[HSE06//r2SCAN+rVV10] clean amorphous HfO2 surface after O-to-S exchange at 0.8 sites per nm², A = 1.20 nm² per surface cell (remark: one patch of a glass that a learned potential made): vacuum potential energy step change from the unmodified surface, relative to the deep-slab potential = 0.06 eV
[r2SCAN+rVV10] (-111) surface of hydroxylated monoclinic ZrO2, 4.5 bridging OH groups per nm², following adsorption of 0.8 HF per nm², A = 1.33 nm² per surface cell (remark: a rebuilt layer, which a real surface needn't reach): vacuum potential energy step change from the unmodified surface, relative to the deep-slab potential = 0.10 eV